Task: estimate the r2SCAN result for strontium palladium hydride (SrPd$_{3}$H) (P4mm) (element: H).
Answer: energy above hull after full H removal 169 meV/atom